Simulation summary

CAM-B3LYP gives BaCaO2 (Pmma) a calculated bandgap of 6.8 eV. r2SCAN+rVV10 predicts that YPd6Ga (P4/mmm) has a calculated bandgap of 0.0 eV.